Calculated properties

tetragonal KCuO [I4/mmm]
functional: PBEsol+U
CBM effective mass: 0.61 m_e